DFT results

Formula, Method, Se vacancy formation energy E_vac at the surface [eV]
CdI2-type hafnium diselenide, r2SCAN+D4, 4.00